Simulation summary

Calculations on a ruthenium-on-aluminum substitution (RuAl) in wurtzite AlN (charge -2, spin 3/2, about C3v symmetry, nucleus: Al with 4 N at 1.82 to 1.93 Å, 2.91 Å from the atom with the most spin, mean of 3 alike) with PBEsol on HSE06 geometries (remark: the isotropic part lacks core polarization) yield an isotropic ²⁷Al HFCC of 3.83 MHz and an axial part b of the aluminum-27 hyperfine interaction (A∥ = A_iso + 2b) of 0.60 MHz.
With r2SCAN on HSE06 geometries, we obtain for the gallium–zirconium complex (GaAl–ZrAl) in α-Al2O3 (charge 0, spin 1/2, about C1 symmetry, nucleus: Al with 6 O at 1.84 to 2.01 Å, 3.5 Å from the atom with the most spin) (remark: this charge is never the stable one; the isotropic part lacks core polarization) an isotropic ²⁷Al HFCC of 24.6 MHz and an axial part b of the aluminum-27 hyperfine interaction (A∥ = A_iso + 2b) of 1.39 MHz.